Computed values

crystal	case	theory	remark	vertical level above valence band of 4H-SiC (charge -1 to 0) [eV]	relaxation energy after the vertical transition (charge -1 to 0) [eV]	mass-weighted displacement ΔQ between the charge states (0/-1) [amu^½ Å]
O vacancy near the SiO$_{2}$/4H-SiC interface on the polar basal-plane faces	amorphous SiO$_{2}$ on 4H-SiC(000$\bar{1}$) (C face), interface no. 2, 2.5 Å from the interface into the SiO$_{2}$, site with 2 Si nearest neighbours	HSE	one site in one model; one charge is only metastable; this method missed its lab check; includes rebonding	2.74	0.94	3.6